Q: What does DFT (r2SCAN) give for Y<sub>4</sub>Rh<sub>2</sub>InGe<sub>4</sub> (No. 12)?
A: The Rh–Ge nearest-neighbor distance is 2.49 Å, the In–Ge nearest-neighbor distance is 2.87 Å and the Y–Ge nearest-neighbor distance is 2.93 Å.

Q: What does DFT (r2SCAN) give for ZrNb<sub>2</sub>Si<sub>2</sub> (No. 127)?
A: The shortest Si–Si bond length is 2.42 Å, the Nb–Si nearest-neighbor distance is 2.66 Å and the Zr–Si nearest-neighbor distance is 2.73 Å.

Q: What does DFT (r2SCAN) give for ordered Sc<sub>5</sub>As<sub>1.5</sub>P<sub>1.5</sub> (No. 189)?
A: The Sc–P nearest-neighbor distance is 2.63 Å, the Sc–As nearest-neighbor distance is 2.66 Å and the shortest Sc–Sc bond length is 2.76 Å.

Task: estimate the r2SCAN+rVV10 result for KAgCeBr<sub>6</sub> (No. 163).
Answer: Ce–Br nearest-neighbor distance 2.80 Å, Ag–Br nearest-neighbor distance 2.85 Å and K–Br nearest-neighbor distance 3.20 Å

Task: estimate the r2SCAN+rVV10 result for (C<sub>6</sub>H<sub>4</sub>S<sub>4</sub>)(C<sub>6</sub>O<sub>2</sub>I<sub>4</sub>) (No. 2).
Answer: C–H nearest-neighbor distance 1.08 Å, C–O nearest-neighbor distance 1.24 Å, shortest C–C bond length 1.34 Å, C–S nearest-neighbor distance 1.72 Å and C–I nearest-neighbor distance 2.08 Å

Q: What does DFT (r2SCAN) give for SrCdAsF (P4/nmm)?
A: The Sr–F nearest-neighbor distance is 2.51 Å and the Cd–As nearest-neighbor distance is 2.77 Å.

Task: estimate the DFT (r2SCAN) result for SrY<sub>3</sub>Ag<sub>4</sub> (No. 123).
Answer: Y–Ag nearest-neighbor distance 3.11 Å and Sr–Ag nearest-neighbor distance 3.28 Å

Q: What does DFT (r2SCAN) give for La<sub>2</sub>Cu<sub>2</sub>Au<sub>3</sub> (No. 63)?
A: The Cu–Au nearest-neighbor distance is 2.61 Å and the La–Au nearest-neighbor distance is 3.08 Å.

Task: estimate the DFT (r2SCAN) result for ordered Zr<sub>0.5</sub>Ti<sub>0.5</sub>PdCuIn (No. 115).
Answer: Cu–In nearest-neighbor distance 2.72 Å, Ti–Cu nearest-neighbor distance 2.72 Å, Pd–In nearest-neighbor distance 2.73 Å, Ti–Pd nearest-neighbor distance 2.73 Å and Zr–Pd nearest-neighbor distance 2.81 Å

Q: What does DFT (r2SCAN) give for CeNiGa (No. 62)?
A: The Ni–Ga nearest-neighbor distance is 2.42 Å and the Ce–Ni nearest-neighbor distance is 2.81 Å.

Q: What does DFT (r2SCAN) give for CaNiCu (Cm)?
A: The shortest Ni–Ni bond length is 2.39 Å, the Ni–Cu nearest-neighbor distance is 2.44 Å, the Ca–Cu nearest-neighbor distance is 2.68 Å and the Ca–Ni nearest-neighbor distance is 2.69 Å.

Task: estimate the r2SCAN+rVV10 result for C24H20AlCl4P (No. 82).
Answer: C–H nearest-neighbor distance 1.08 Å, shortest C–C bond length 1.39 Å, C–P nearest-neighbor distance 1.79 Å and Al–Cl nearest-neighbor distance 2.15 Å

Q: What does r2SCAN+rVV10 give for C<sub>12</sub>H<sub>7</sub>Br<sub>3</sub>O (No. 2)?
A: The C–H nearest-neighbor distance is 1.08 Å, the C–O nearest-neighbor distance is 1.36 Å, the shortest C–C bond length is 1.39 Å and the C–Br nearest-neighbor distance is 1.89 Å.

Task: estimate the r2SCAN+rVV10 result for ordered RbI<sub>0.625</sub>Br<sub>0.375</sub> (No. 166).
Answer: Rb–Br nearest-neighbor distance 3.48 Å and Rb–I nearest-neighbor distance 3.57 Å

Q: What does DFT (r2SCAN) give for CaLaCuS<sub>3</sub> (No. 62)?
A: The Cu–S nearest-neighbor distance is 2.30 Å, the La–S nearest-neighbor distance is 2.87 Å and the Ca–S nearest-neighbor distance is 2.88 Å.

Task: estimate the r2SCAN+rVV10 result for CsAuSe<sub>4</sub> (No. 63).
Answer: shortest Se–Se bond length 2.32 Å, Au–Se nearest-neighbor distance 2.53 Å and Cs–Se nearest-neighbor distance 3.67 Å